| formula | system | theory | remark | result |
|---|---|---|---|---|
| Si self-diffusion along the Σ5 (310)[001] symmetric tilt grain boundary in diamond-cubic Si | q = 0 e | HSE06 | not checked against measurements; not relaxed in its magnetic state; a lower path may exist | activation energy difference relative to bulk diffusion, along the easiest direction -1.14 eV |
| Al diffusion along the Σ13 (510)[001] symmetric tilt grain boundary in fcc Cu | - | RPBE | the same calculation in r2SCAN missed its lab check; may depend on the cell's width | activation energy difference relative to bulk diffusion, along the easiest direction -1.09 eV; difference between grain-boundary and bulk activation energies plus segregation energy (lowest-barrier direction) -1.18 eV |